Simulation summary

Within r2SCAN, Lu4Ti3O12 (space group R-3) is found to have a ΔEf of -3.63 eV per atom.
Within PBE, In3Ga3As5Sb (space group Cm) (+0.75% uniaxial strain along [010]) is found to have an a-axis lattice constant of 14.12 Å, a length of lattice vector b of 4.299 Å, a c of 12.08 Å, a ρ of 5.245 g/cm^3, a mean distance to the closest neighbouring atom of 2.576 Å and a shortest Sb–neighbor distance in the first coordination shell of 2.670 Å.